First-principles data

Q: What does PBEsol on HSE06 geometries give for Te on O's site in wurtzite ZnO (P63mc) (charge +1, spin 1/2, about C1 symmetry, nucleus: Te with 4 Zn at 2.51 to 2.64 Å, part of the defect and with the most spin) (remark: the isotropic part lacks core polarization; in a test radical the isotropic part was over 25% off the all-electron value)?
A: The isotropic ¹²⁵Te hyperfine coupling a is 168 MHz and the anisotropic ¹²⁵Te hyperfine constant b (A∥ = a + 2b) is -589 MHz.

Q: What does PBEsol on HSE06 geometries give for Te on Si's site next to a vacancy of Si in diamond cubic Si (Fd-3m) (charge 0, spin 1, about C3v symmetry, nucleus: Te with 3 Si at 2.60 Å, part of the defect, 3.53 Å from the atom with the most spin) (remark: the ground state is unsure; the isotropic part lacks core polarization; in a test radical the isotropic part was over 25% off the all-electron value)?
A: The isotropic ¹²⁵Te hyperfine coupling a is 89.4 MHz and the anisotropic ¹²⁵Te hyperfine constant b (A∥ = a + 2b) is -2.64 MHz.